DFT results

1. clean Si(001)-(2×1) surface, reaction SiH4(g) → SiH3* + H* (dissociative adsorption; SiH3 goes to the Sn atom and H to the Si atom) at the two atoms of one dimer (bare Si and bare Sn), cell cross-section 2.36 nm² parallel to the surface: r²SCAN+rVV10 d(Si-Sn) of the new bond, product 2.57 Å, d(H-Si) of the new bond, product 1.49 Å
2. Al(acac)(CH3) adsorbed on Al-terminated θ-CuAl2(001) precovered with 10.9 O per nm², 1.46 nm² cell, acac: acetylacetonate: r²SCAN+rVV10//rev-vdW-DF2 (remark: the same calculation in rev-vdW-DF2 missed its lab check on clean surfaces; the surface itself rearranges; the layer rearranges into a lower form than its reference; the layer has a lower arrangement that the search missed; may include a further rebuilding of the surface) ΔE_f [Al(s), CH₄(g), H₂O(g), H₂(g) reference] 2.86 eV
3. α-gallium sesquioxide (space group No. 167), Cu incorporated on the Ga sublattice (Cu_{Ga}): HSE06 (remark: less sure for a partly filled d or f shell; a charge may not be stable; the carriers may be the host's own; the host's gap may be too narrow; this method missed its lab check) (+1/+2) CTL above the VBM 0.29 eV, (+1/+2) CTL below the CBM 4.35 eV
4. one In atom on suspended single-layer h-BN with a double vacancy, at the saddle point for penetration through the sheet: r²SCAN+rVV10 deformation energy of the sheet 2.08 eV
5. Ir(CH₂CHCH₂)(CO)₃ + SiH₂Cl₂ → Ir(CH₂CHCH₂)(SiH₂Cl)Cl(CO)₃ (gas phase, oxidative addition): ωB97X-D3(BJ) Hirshfeld charge q_Ir in reactant 1 0.07 e, Si–Cl bond length (reacting bond, second reactant) 2.04 Å, Mayer bond order of the reacting Si-Cl bond in the second reactant 1.18, Hirshfeld partial charge on the Si atom of the second reactant 0.35 e
6. WCl₅ on F- and NH-terminated β-Si₃N₄(0001) (6.0 and 6.0 per nm², respectively), molecular adsorption, coverage 0.67 nm⁻²: RPBE-D3//r²SCAN+rVV10 (remark: not checked against measurements) adsorption energy, defined as E(adsorbate/surface) − E(surface) − E(free adsorbate) -0.49 eV
7. a 5-atom Ag cluster on Ti(0001), unreacted with the surface: r²SCAN+rVV10 (remark: this method missed its lab check; the slab's magnetism may be an artefact) energy of the heaped or upright form less the flat-lying form 1.02 eV
8. P21/c HfO₂ with 9.38% of the cations replaced by Sr, charge-balanced by O vacancies at 4.69% site concentration, zero external stress, random alloy modelled by one Hf₂₉Sr₃O₆₁ SQS: LDA (remark: not checked against measurements) shortest edge length of the pseudo-cubic unit cell 5.111 Å, length of the middle pseudocubic axis 5.146 Å, largest of the three pseudocubic cell lengths 5.270 Å